DFT results

Mn4RuCo3 (Pmmm, no. 47), copper incorporated on the cobalt sublattice (Cu_Co) (site 1 of 2), sublattice concentration 1/12 by PET-OMat-S (machine-learned potential) -> substitution energy E_sub 0.6 eV
Ni2AlO4 (I41/amd, no. 141), silicon incorporated on the aluminum sublattice (Si_Al), sublattice concentration 1/4 by DFT-HSE06 (remark: doubtful: it includes the strain energy of another functional's geometry) -> substitution energy E_sub -1.7 eV
Hf3Ti2Se10 (P-3m1, no. 164), iodine incorporated on the selenium sublattice (I_Se) (site 3 of 5), sublattice concentration 1/30 by r2SCAN+D3(BJ)-ATM (remark: doubtful: it includes the strain energy of another functional's geometry) -> substitution energy E_sub 0.6 eV
SnGe (P-4m2, no. 115), silicon incorporated on the tin sublattice (Si_Sn) (site 1 of 2), sublattice concentration 1/16 by MACE-MPA-0 (machine-learned potential) -> substitution energy E_sub 0.2 eV
Nb6Zn7 (R-3m, no. 166), gallium incorporated on the zinc sublattice (Ga_Zn) (6-fold site), sublattice concentration 1/28 by r2SCAN+D3(BJ)+SOC (remark: doubtful: it includes the strain energy of another functional's geometry) -> substitution energy E_sub -0.6 eV
Ag2HgBr2I2 (C2), Cu substituting for Ag (site 1 of 2), 1 in 10 by DFT-r2SCAN -> substitution energy E_sub 0.2 eV
Hf2Zr3S7Se3, titanium incorporated on the hafnium sublattice (Ti_Hf) (next to 2 S and 4 Se) in a sheet, sublattice concentration 1/4 by vdW-DF-C09 (remark: doubtful: it includes the strain energy of another functional's geometry) -> substitution energy E_sub 0.7 eV
zinc molybdate (ZnMoO4) (P2/c, no. 13), vanadium incorporated on the zinc sublattice, sublattice concentration 1/4 by BEEF-vdW (remark: doubtful: it includes the strain energy of another functional's geometry) -> substitution energy E_sub -1.4 eV
W2MoReS8 (Imm2, no. 44), antimony incorporated on the tungsten sublattice (Sb_W), sublattice concentration 1/4 by r2SCAN+rVV10 -> substitution energy E_sub 5.3 eV
In5S7 (C2/m, no. 12), selenium incorporated on the sulfur sublattice (Se_S) (site 3 of 4), sublattice concentration 1/21 by MS1 (remark: doubtful: it includes the strain energy of another functional's geometry) -> substitution energy E_sub 0.1 eV
CuGaW2O8 (C2/c, no. 15), tin incorporated on the gallium sublattice (Sn_Ga), sublattice concentration 1/4 by DFT-PBEsol -> substitution energy E_sub 1.7 eV
orthorhombic ruthenium diboride, titanium incorporated on the ruthenium sublattice (Ti_Ru), sublattice concentration 1/8 by DFT (LDA) (remark: doubtful: it includes the strain energy of another functional's geometry) -> substitution energy E_sub -0.9 eV
Sc6GeS5 (C2/m), P substituting for S (site 3 of 3), 1 in 20 by DFT-r2SCAN -> substitution energy E_sub 0.6 eV
Hf4N5 (I4/m, no. 87), carbon incorporated on the nitrogen sublattice (C_N) (4-fold site), sublattice concentration 1/20 by DFT-r2SCAN -> substitution energy E_sub 2.6 eV
AsSBr (P21/m, no. 11), silicon incorporated on the arsenic sublattice (Si_As), sublattice concentration 1/8 by r2SCAN+D3(BJ) -> substitution energy E_sub -0.1 eV
potassium tantalate (KTaO3) (Pm-3m, no. 221), tin incorporated on the tantalum sublattice (Sn_Ta), sublattice concentration 1/8 by AM05 (remark: doubtful: it includes the strain energy of another functional's geometry) -> substitution energy E_sub 6.2 eV
magnesium metasilicate ilmenite, rhenium incorporated on the silicon sublattice (Re_Si), sublattice concentration 1/8 by DFT-r2SCAN (remark: doubtful) -> substitution energy E_sub 5.6 eV
TaW2N3 (P3m1, no. 156), carbon incorporated on the nitrogen sublattice (C_N) (site 3 of 6), sublattice concentration 1/24 by DFT-PBEsol -> substitution energy E_sub 1.5 eV
Cu3SbSe4 (I-42m, no. 121), tantalum incorporated on the antimony sublattice (Ta_Sb), sublattice concentration 1/4 by DFT-PBEsol -> substitution energy E_sub -0.9 eV
RuSi4P4 (P1, no. 1), lead incorporated on the silicon sublattice (Pb_Si) (site 2 of 4), sublattice concentration 1/16 by DFT-HSE06 (remark: doubtful: it includes the strain energy of another functional's geometry) -> substitution energy E_sub 1.9 eV
Sn5Ge7 (P3, no. 143), indium incorporated on the tin sublattice (In_Sn) (next to 1 Ge and 3 Sn), sublattice concentration 1/15 by r2SCAN+SOC (remark: doubtful: it includes the strain energy of another functional's geometry) -> substitution energy E_sub 0.2 eV
Mg3Cd3S4Te2 (P3m1, no. 156), bismuth incorporated on the tellurium sublattice (Bi_Te) (next to 1 Cd and 3 Mg), sublattice concentration 1/8 by DFT-r2SCAN -> substitution energy E_sub 2.5 eV
Ge2Sb4SeTe7 (Pm, no. 6), bromine incorporated on the tellurium sublattice (Br_Te) (site 2 of 7), sublattice concentration 1/14 by DFT (LDA) (remark: doubtful: it includes the strain energy of another functional's geometry) -> substitution energy E_sub -0.4 eV
InAl4PAs4 (Imm2), Ga substituting for Al (site 2 of 4), 1 in 20 by AM05 (remark: doubtful: it includes the strain energy of another functional's geometry) -> substitution energy E_sub 0.2 eV